Calculated properties

Crystal, Space group, Case, Theory, Remark, Result
4H-carborundum, -, "nearest-neighbor Cl(C)–As(Si) pair, 4H polytype, charge -1, spin 1/2, on the hexagonal site of C and the hexagonal site of Si, about C1 symmetry, nucleus: C with 4 Si at 1.87 to 1.89 Å, 4.41 Å from the atom with the most spin", r²SCAN on HSE06 geometries, in a test radical the isotropic part was over 25% off the all-electron value, carbon-13 contact hyperfine coupling 27.4 MHz; anisotropic ¹³C HFC A_aniso (A∥ = A_iso + 2A_aniso) 1.16 MHz
gaseous Fe(CO)4(NMe3), -, name: tetracarbonyl(trimethylamine)iron, r²SCAN-D4//ωB97X-D3(BJ), not checked against measurements; the double hybrid and the other functionals disagree, vertical ionisation energy (VIE) 7.57 eV; AIE 6.99 eV; EA_ad (anion is a loosely bound fragment complex) 1.49 eV
amorphous In-Ga-Zn oxide (In:Ga:Zn = 1:2:1), -, "Zn atom (bonded to 4 O; 3.54 Å from the defect) at interstitial H (charge -1; as a hydroxyl; nearest metals In at 2.6 Å, In at 2.6 Å, Ga at 2.7 Å, Ga at 2.8 Å and Ga at 3.0 Å)", HSE06 on r²SCAN geometries, "such values missed their lab check; a learned potential made the glass; metals trap two of the electrons, and in HSE06 such forms are almost never as stable as charge +1; includes a lasting rearrangement of the glass", electric quadrupole interaction constant C_Q(⁶⁷Zn) 11.0 MHz
o-hafnium(IV) oxide, Pca21, "nearest-neighbor H(i)–Al(Hf) pair, charge +1, spin 1/2, about C1 symmetry, nucleus: Al with 5 O at 1.85 to 1.97 Å and 1 H at 2.12 Å, part of the defect, 2.47 Å from the atom with the most spin", DD-PBE0 on HSE06 geometries, "a lower, rearranged state exists; the electron may be partly the host's own; the isotropic part lacks core polarization", ²⁷Al isotropic hyperfine coupling constant -8.11 MHz; axial part b of the aluminum-27 hyperfine interaction (A∥ = A_iso + 2b) 0.78 MHz
Ir(CH2CHCH2)(CO)3(ads) → Ir(CH2CHCH)(CO)3(ads) + H(ads) on Ir(111) at a NH precoverage of 5.6 nm⁻², -, A = 1.61 nm², harmonic transition-state theory on r²SCAN+rVV10//rev-vdW-DF2, "the same calculation in rev-vdW-DF2 missed its lab check on clean surfaces' barriers; the layer has a lower arrangement that the search missed; the barrier may be far too high, as the path may not begin at the reactant's lowest pose; the layer rearranges into a higher form than its reference, and a lower one may exist; the search may have missed a lower arrangement of the layer; may be too fast, as any rise to the separated fragments isn't counted", "log10(sr) at 300 °C, with sr the reactive sticking coefficient without blocking by the layer 0.0"
dissociation of adsorbed Ru(chd) into adsorbed Ru and adsorbed chd on Ru(10-11), -, "chd: 1,3-cyclohexadiene", harmonic transition-state theory on RPBE//rev-vdW-DF2, "an adsorbate's ring lies on the surface, and has nearly left its metal; DFT didn't follow the whole path", log10 of the forward rate constant in s⁻¹ at 200 °C -0.3; log10 of the forward rate constant in s⁻¹ at 300 °C 2.0; log10 of the forward rate constant in s⁻¹ at 400 °C 3.6
initially bare monoclinic WO3 (001) surface after exchanging 2.8 O nm⁻² for 2 Cl apiece, -, "removal of one surface atom as WO2Cl2(g), cell area 1.08 nm²", HSE06//r²SCAN+rVV10, not checked against measurements; an upper bound, "removal energy at the easiest site found, with any ligands taken from the surface 1.92 eV"
adsorbed CH3CC on θ-CuAl2(101) with mixed Al/Cu termination, -, -, rev-vdW-DF2, -, net atoms-in-molecules (AIM) charge of the adsorbate -2.35 e; work function shift on adsorption at 1 adsorbate per 1.41 nm² -0.23 eV; harmonic ν_max of the adsorbate 3011 cm^-1
wurtzite GaN, P63mc, "interstitial N next to interstitial N, charge +1, C1 symmetry, local vibrational mode: the 2nd highest of 7, shared by the defect's N and N", r2SCAN, -, fraction of the mode's kinetic energy on the other of the two defect N atoms 0.66; fraction of the mode's kinetic energy on one N atom 1.40 Å from the defect N atom 0.18; kinetic energy distribution (KED) fraction for one of the two N atoms in the defect 0.14; inclination to the c axis of the motion of the other atom of the defect's nitrogen pair 49 degrees
zinc blende indium monophosphide, F-43m, "Si(P) center, charge 0, spin 1/2, about Cs symmetry, nucleus: P with 4 In at 2.56 to 2.57 Å, 4.2 Å from the atom with the most spin, mean of 2 alike", HSE06, sensitive to the k-mesh; the isotropic part lacks core polarization, ³¹P Fermi contact hyperfine constant 17.1 MHz; ³¹P anisotropic hyperfine coupling constant b (A∥ = a + 2b) 22.9 MHz
one H-for-Sc substitution 4.8 Å deep in ScSi(010) with Sc termination, -, "axes c < a < b, H sits at the side of the vacancy, whose formation is included", RPBE on rescaled rev-vdW-DF2 geometries, the same calculation in rev-vdW-DF2 missed its lab check on pure metals, "substitutional energy of H in place of Sc (H from ½ H2 gas, Sc to bulk Sc) 3.05 eV"
bare α-Al2O3(1-102), -, "ordered monolayer of the sulfonic acid C4H10O3S (R-SO3H → RSO3* + H*, R = butyl, H* on a surface anion)", BEEF-vdW on rev-vdW-DF2 geometries, "not checked against measurements; a small difference, which magnifies errors", grafting energy per additional molecule between grafting densities of 2.74 and 4.11 nm⁻² (negative = favourable) -3.3 eV
diamond cubic Si, Fd-3m, "N on Si's site next to Se on Si's site, net spin 0 μB at charge +1 and 1 μB at charge 0", HISS, depends on the cell's size; such values missed their lab check, "ΔE_rel at q = +1, initial geometry q = 0 0.02 eV; Huang–Rhys factor S for relaxation in charge state +1 from the geometry of charge state 0 0.75; ħω_eff, charge state q = +1, along the +1/0 configuration coordinate 27 meV; ΔE_rel at q = 0, initial geometry q = +1 0.02 eV; Huang–Rhys factor S for relaxation in charge state 0 from the geometry of charge state +1 0.70; ħω_eff, charge state q = 0, along the +1/0 configuration coordinate 25 meV"
"AlN(0001), with three F for every four top Al atoms", -, "C atom (bonded to 3 H and O) of intact adsorbed MeOH, coverage 1.00 per nm²", r²SCAN ΔSCF on r²SCAN+rVV10 geometries, not checked against measurements; the slab has an unscreened polarization field; a bond of the surface opens, C 1s core-level shift (CLS) with respect to carbon bonded to 3 H and one O in the free methanol molecule 0.21 eV; initial-state part of the C 1s shift (relative to C bonded to 3 H and O in gaseous MeOH) 1.45 eV; final-state (screening) part of the C 1s shift (relative to C bonded to 3 H and O in gaseous MeOH) -1.24 eV
amorphous In-Zn oxide (In:Zn = 1:5), -, "Zn atom (neighbours O at 1.95, 1.96, 2.05, 2.12 and 2.45 Å; nearest metal Zn at 2.87 Å; 5.66 Å from the defect) at an O vacancy holding one H (charge 0; as H on metal; the missing O was bonded to 3 In; nearest metals In at 2.1 Å, In at 2.2 Å, In at 2.8 Å, In at 3.5 Å and Zn at 3.6 Å)", LAK on r²SCAN geometries, not checked against measurements; a learned potential made the glass; it may ionize in a larger cell; the isotropic part lacks core polarization; this form is never the stable one in HSE06, a_iso(⁶⁷Zn) 7.1 MHz; smallest-magnitude principal value of the ⁶⁷Zn hyperfine tensor 6.4 MHz; principal ⁶⁷Zn HFCC (middle in magnitude) 6.6 MHz; principal value of A(⁶⁷Zn) with the largest magnitude 8.4 MHz
bare Ta(110), -, "Ga atom (in C2H5Ga; bonded to C, and to 3 Ta of the surface) of reacted GaEt3 (split into C2H5Ga (on Ta), C2H5 (on Ta), C2H4 (on Ta) and H (on Ta)), coverage 0.81 per nm²", RPBE ΔSCF on r²SCAN+rVV10 geometries, "its lab check passed, but had no case like this; its calibration, in a metal, may not carry over; other products may be lower", Ga 2p3/2 core-level binding energy relative to EF (calibrated against one experimental peak) 1115.93 eV
Al8Mo3, C2/m, "nearest-neighbor V(Al)–O(i) pair, vacant Al 4i site, closest neighbor Al (2.68 Å), cell angle β = 101°", LAK + defect scattering theory, "not checked against measurements; only the initial slope, as a whole at.% may add far less; may not be converged with the cell's size", direction-averaged residual resistivity per atomic percent in the dilute limit 3640 μΩ cm per at.%
amorphous 1:4:1 indium-gallium-zinc oxide, -, "Ga atom (bonded to 5 O at 1.86 to 2.09 Å), defect-free, melt-quenched sample 6", r2SCAN, such values missed their lab check; a learned potential made the glass, C_Q(⁷¹Ga) 20.0 MHz; quadrupolar asymmetry parameter ηQ 0.59
α-cristobalite SiO2(101) with 4.9 single silanols per nm², -, "band of the bend of OH bonded to Si (mixed with the bend of OH bonded to B; one mode per cell) at the reacting site after the step B-O-H* + Hf(NMe2)4 → B-O-Hf(NMe2)3* + HNMe2 (earlier: BCl3 binds at O-H and loses Cl as HCl, then H2O replaces the grafted group's Cl with OH, releasing HCl (twice)), 1.6 nm² cell", rev-vdW-DF2, not checked against measurements; the product may have lower forms, absolute IR intensity A per cell (E-field perpendicular to the surface) 79 km/mol
gaseous IrCp(CO)(PMe3), -, name: carbonyl(cyclopentadienyl)(trimethylphosphine)iridium, binary-encounter-Bethe (BEB) theory on G0W0 levels//ωB97X-D3(BJ), not checked against measurements, total electron ionization (EI) cross-section maximum 37.4 Å²; position of the maximum in the electron ionisation cross-section 70 eV
amorphous GaZnO_x (Ga/Zn = 1/2), -, "Zn atom (neighbours O at 1.89, 1.98 and 1.99 Å; nearest metal Zn at 2.72 Å; 2.09 Å from the defect) at an O vacancy (charge +2; the missing O was bonded to 1 Ga and 3 Zn; nearest metals Zn at 2.1 Å, Ga at 2.3 Å, Zn at 2.5 Å, Zn at 2.7 Å and Zn at 2.9 Å)", LAK ΔSCF on r²SCAN geometries, "not checked against measurements; a learned potential made the glass; includes a lasting rearrangement of the glass; without the cell's charged background, about 0.2 eV higher per unit of positive charge", Zn 2p core-level binding energy shift relative to the Zn average in the defect-free film 1.04 eV
"Ta(CH3O)5(NH2)* → Ta(CH3O)4(NH2)* + CH3O* on TaN(10-11) (ε phase, N-term.)", -, -, r²SCAN+rVV10//rev-vdW-DF2, the same calculation in rev-vdW-DF2 missed its lab check; an earlier saddle may be higher; no saddle was found on the path, Ea along the proposed path (from the adsorbed reactant) 0.03 eV
gas-phase ligand exchange Ni(acac)2 + AlH(CH3)2 → NiH(acac) + Al(acac)(CH3)2, -, acac: acetylacetonate, transition-state theory with Eckart tunneling on PW6B95-D3(BJ)//ωB97X-D3(BJ), "not checked against measurements; in ωB97M-V at 300 °C it's limited by collisions, so only an upper bound; a ground state's spin is unsure; overstated, as the saddle lies below the reactants; a second search found a slower path, over a saddle", base-10 logarithm of the limiting high-pressure rate constant k∞ in cm³ molecule⁻¹ s⁻¹ at 100 °C -9.5; base-10 logarithm of the limiting high-pressure rate constant k∞ in cm³ molecule⁻¹ s⁻¹ at 200 °C -9.4; base-10 logarithm of the limiting high-pressure rate constant k∞ in cm³ molecule⁻¹ s⁻¹ at 300 °C -9.4; base-10 logarithm of the limiting high-pressure rate constant k∞ in cm³ molecule⁻¹ s⁻¹ at 400 °C -9.4
MgO, Fm-3m, "Li on Mg's site next to N on O's site, charge +3, Cs symmetry, local vibrational mode: the highest of 3", HSE06 at r²SCAN's lattice, "its lab check passed, but had no case like this", vibrational frequency in the harmonic approximation 1118 cm^-1
amorphous 5:1:3 indium-gallium-zinc oxide, -, metal with the most spin at an O vacancy holding one H (charge 0; with one electron trapped on metals), HSE06 on r²SCAN geometries, not checked against measurements; a learned potential made the glass; this method's Ga and In couplings were 30 to 70% too small in two measured radicals; the isotropic part lacks core polarization; such forms are almost never the stable ones; some sites may ionize in a larger cell; some sites aren't minima in HSE06; some sites ionize in HSE06, ⟨A_iso(¹¹⁵In)⟩ over 4 sites where that is In 3406 MHz; isotropic part of the ¹¹⁵In hyperfine tensor (lowest across 4 sites where the atom concerned is In) 1559 MHz; maximum ¹¹⁵In a_iso across the 4 sites where that metal is indium 5499 MHz; spread (1σ) of the ¹¹⁵In Fermi contact coupling constant over 4 sites where that is In 1619 MHz
an O vacancy near the interface of SiO2 on Si(111), -, "3.3 Å into the amorphous SiO2 from interface 1, at a site bonded to 2 Si, Fermi level at the VBM of Si, against O2 molecules", HISS, one site in one model; not checked against measurements, formation energy of the 0 charge state 5.31 eV
diamond (Fd-3m) with 0.781% of the C atoms replaced by As (1.4×10²¹ cm⁻³), -, "periodic dopants in the neutral charge state, lattice vectors of the r2SCAN-relaxed undoped host, spin-orbit effects omitted", TASK on r²SCAN geometries, not checked against measurements, electron–dopant scattering potential (rms matrix element × cell volume) for states 0.88 Å⁻¹ apart and 0.00 eV from the band edge 49 eV Å³
β-Si3N4(0001) with 6.0 NH2 and 6.0 NH per nm², -, "band of the rock of NH2 bonded to Si (3 modes per cell) at the reacting site before the step N-H* + Mo(NtBu)2(NMe2)2 → N-Mo(NtBu)2(NMe2)* + HNMe2, 1.5 nm² cell", rev-vdW-DF2, not checked against measurements, absolute IR intensity A per cell (E-field perpendicular to the surface) 3.6 km/mol
"silicon-rich a-SiN:H ([H] = 13 at.%, cell composition Si52N56H16)", -, "reaction Si-H + NH3 → Si-NH2 + H2 of one molecule with one Si-H bond, at one 1.49 Å bond picked for a low product, with the attacked Si bonded to 1 H, 2 N and 1 Si, and the leaving H to 1 Si, with the molecule beside it, before it reacts", r²SCAN+rVV10, the glass is a bond-switching model, atoms-in-molecules (AIM) charge on the Si undergoing attack 2.31 e; leaving H Bader charge -0.66 e; Bader charge on the N atom of the molecule -1.24 e; QTAIM charge of the transferred H atom 0.42 e
amorphous InGaO_x (In/Ga = 1/5), -, "O atom (bonded to 1 In and 2 Ga; 2.39 Å from the defect) at interstitial H (charge -1; as a hydroxyl; nearest metals Ga at 2.6 Å, Ga at 2.6 Å, Ga at 2.7 Å, Ga at 2.8 Å and Ga at 3.0 Å)", r2SCAN, "such values missed their lab check; a learned potential made the glass; metals trap two of the electrons, and in HSE06 such forms are almost never as stable as charge +1; includes a lasting rearrangement of the glass", ¹⁷O C_Q 5.86 MHz; quadrupolar asymmetry parameter ηQ 0.66
"first TS, Si-Si cleavage of SiF3-SiH2OH (Si cluster) by OH⁻, aq.", -, "3 further explicit waters, etchant at 1 mol/L, associative path; at this point: Si-O forms and H transfer", B3LYP-D4/C-PCM, -, Si(central)–Si(leaving) bond length 2.357 Å; magnitude of the imaginary vibrational frequency 605 cm^-1; length of the forming Si–O bond 1.979 Å; entering group–reaction centre–leaving group angle 82 degrees
ligand substitution in water (C2O4²⁻ + [Ir(H2O)6]³⁺ ⇌ [Ir(C2O4)(H2O)4]⁺ + 2 H2O), -, "ligand, in any protonation state: oxalate", ωB97M-V/SMD//B3LYP-D4 with no outer waters, this method missed its lab check; the method's mean absolute error on like measurements is 9.3 log units, "common logarithm of the equilibrium binding constant at 25 °C 26.5; standard free energy of reaction (ΔG°_r, 25 °C) -151.4 kJ mol⁻¹"